Calculations on interstitial F near the interface of amorphous HfO2 on amorphous InGa3Zn2O8 (5.4 Å into the amorphous InGa3Zn2O8 from interface 1, bonded to 1 Ga at charge +1, bonded to 2 Zn at charge -1) with DFT-r2SCAN (remark: one site in one model; a metastable level in HSE06; the glass itself may hold the carrier; the same calculation in HSE06 missed its lab check) yield a transition level above valence band of amorphous InGa3Zn2O8 (0/-1) of 0.01 eV. With DFT-r2SCAN, we obtain for Sn_Ga near the a-Al2O3/a-InGa3Zn2O8 interface (within a-InGa3Zn2O8, 0.7 Å beyond interface 1, first shell of 4 O) (remark: one site in one model; one charge is only metastable; the glass itself may hold the carrier; the same calculation in HSE06 missed its lab check) a transition level above valence band of amorphous InGa3Zn2O8 (+1/0) of 2.33 eV.